{"formula": "N6WZr3", "sg": "#45", "xc": "DFT-HSE06", "calculated energy band gap [eV]": 2.4}
{"formula": "ordered ZnHf0.125Ti0.875F6", "sg": "#148", "xc": "r2SCAN0", "calculated energy band gap [eV]": 7.8}
{"formula": "Th2S3-type titanium(III) oxide", "xc": "r2SCAN+U", "calculated energy band gap [eV]": 0.9, "lab value": "Ti2O3 (α, R-3c): band gap 0.1 eV (approximate value)"}
{"formula": "ordered AlSb0.5As0.5", "sg": "#115", "xc": "HSEsol", "calculated energy band gap [eV]": 1.3}
{"formula": "Br23FH32N8Te4", "sg": "#99", "xc": "HSE06+D3", "calculated energy band gap [eV]": 2.3}
{"formula": "F4HgNa2", "sg": "#141", "xc": "DFT-HSE06", "calculated energy band gap [eV]": 4.1}
{"formula": "ordered Hg0.4Cd0.4Zn0.2Te", "sg": "#119", "xc": "G0W0 with spin-orbit coupling", "calculated energy band gap [eV]": 0.6}
{"formula": "Cd2Te3Zn", "sg": "#9", "xc": "DD-RSH-CAM with spin-orbit coupling", "calculated energy band gap [eV]": 1.9}